DFT results

monoclinic ZnSnO3 [C2/m], (0 0 1) face, 18.0 Å film by DFT (PBE) -> average distance from each atom to its closest neighbor 1.974 Å, film thickness (nucleus to nucleus) 16.65 Å, shortest nearest-neighbor distance 1.891 Å
orthorhombic SiCO4 [C222_1], (1 1 0) face, 13.3 Å film by DFT (PBEsol) -> average distance from each atom to its closest neighbor 1.398 Å, film thickness (nucleus to nucleus) 14.09 Å, shortest nearest-neighbor distance 1.192 Å
CuAuSn, film, in (001) orientation,, about 13 Å thick, with In for the outermost Sn by DFT (PBEsol) -> average distance from each atom to its closest neighbor 2.693 Å, height difference Δz between the highest and lowest atoms 10.28 Å, minimum distance d_min from a substitution site to any atom in the rest of the slab 2.813 Å
tetragonal Co2ZrSi2 [I4/mmm], (1 0 0) face, 3.7 Å film by DFT (PBEsol) -> average distance from each atom to its closest neighbor 2.309 Å, film thickness (nucleus to nucleus) 2.456 Å, shortest nearest-neighbor distance 2.213 Å
ordered NbSe1.5S0.5, atomically thin sheet by DFT (PBEsol) -> average distance from each atom to its closest neighbor 2.511 Å, height difference Δz between the highest and lowest atoms 3.477 Å, length of lattice vector a 6.765 Å, lattice constant b 11.77 Å, average distance d_avg from S to the 3 nearest atoms 2.441 Å, average distance d_avg from Se to the 3 nearest atoms 2.592 Å
cubic CdO [F-43m], (1 1 0) face, 9.0 Å film by DFT (PBEsol) -> average distance from each atom to its closest neighbor 2.132 Å, film thickness (nucleus to nucleus) 7.186 Å
orthorhombic PtPd3Ni2Si3 [Amm2], (0 1 0) face, 21.1 Å film by DFT (PBEsol) -> average distance from each atom to its closest neighbor 2.346 Å, film thickness (nucleus to nucleus) 19.94 Å, shortest nearest-neighbor distance 2.271 Å
β-tin Si [I4_1/amd], (0 0 1) face, 4.0 Å film by DFT-LDA -> average distance from each atom to its closest neighbor 2.384 Å, film thickness (nucleus to nucleus) 2.491 Å, shortest nearest-neighbor distance 2.373 Å
t-HfO2, (1 0 0) face, 7.1 Å film by DFT (PBEsol) -> average distance from each atom to its closest neighbor 2.007 Å, film thickness (nucleus to nucleus) 5.653 Å, shortest nearest-neighbor distance 1.990 Å
trigonal ordered AlP0.5As0.5 [P3m1], (11-20) face, 6.0 Å film by DFT (PBE) -> average distance from each atom to its closest neighbor 2.378 Å, film thickness (nucleus to nucleus) 4.498 Å, shortest nearest-neighbor distance 2.324 Å
rhombohedral ordered In0.5Al0.5P0.5Sb0.5 [R3m], (11-20) face, 4.2 Å film by DFT (PBEsol) -> average distance from each atom to its closest neighbor 2.452 Å, film thickness (nucleus to nucleus) 3.216 Å, shortest nearest-neighbor distance 2.302 Å
monoclinic SnPtS4 [C2/m], atomically thin sheet, 3 layers by PBE+D3(BJ) -> average distance from each atom to its closest neighbor 2.429 Å, height difference Δz between the highest and lowest atoms 13.69 Å, mean interlayer spacing ⟨d⟩ 5.432 Å